cubic Th6Pt16Si7 (space group No. 225) | the learned potential PET-MAD, at its own relaxed structure and not DFT's | equilibrium volume predicted by a machine-learned interatomic potential: 17.76 Å^3/atom | formation energy from a machine learning potential at its own optimized geometries: -0.999 eV atom⁻¹ | formation energy with respect to competing phases, with relaxations and energies from the same ML interatomic potential: 207 meV atom⁻¹
La3RuI3 (space group P-31m) | r2SCAN+rVV10 | net magnetization: 0.00 Bohr magnetons per atom
trigonal Ra4Ba2Au3As3 (space group No. 164) | r2SCAN+rVV10 | calculated density: 8.45 g cm⁻³ | energy relative to the most stable decomposition products: 14 meV atom⁻¹ | cohesive energy: 3.70 eV atom⁻¹
monoclinic Cr4O5(OH)3 (space group No. 6) | r2SCAN+U (remark: the magnetic order is undecided) | maximum atomic magnetic moment μ_max: 2.36 μ_B | saturation magnetization: 1.05 T | unsigned degree of spin polarisation at EF: 100 % | lowest energy among non-FM spin configurations, referenced to FM: 2.2 meV per magnetic atom
monoclinic Rb4Au4CdTl (space group No. 12) | r²SCAN | calculated density: 6.67 g cm⁻³ | cohesive energy: 2.20 eV atom⁻¹ | electronic DOS g(EF): 0.38 per eV per atom
orthorhombic PdSiS (space group No. 29) | r²SCAN | net magnetization: 0.00 Bohr magnetons per atom
tetragonal NiBe2Si (space group No. 139) | r²SCAN | V/N: 9.8 Å^3/atom
tetragonal Mn2SnO6 (space group No. 136) | r2SCAN+rVV10 | current spin polarization along the optimal direction: 0.0 % | largest altermagnetic band splitting: 0.00 eV | average altermagnetic spin splitting: 0.000 eV | energy by which the lowest altermagnetic ordering is favored over its best non-AM competitor: -13.1 meV per magnetic atom